Simulation summary

CaInBr3 (Pnma) by MACE-MPA-0 (machine-learned potential) -> lowest optical phonon at the zone centre (negative if imaginary) 15.56 cm⁻¹
Co3Ni7 (Amm2), +2% uniaxial strain along [100] by DFT-PBEsol -> net moment 0.94 μB/atom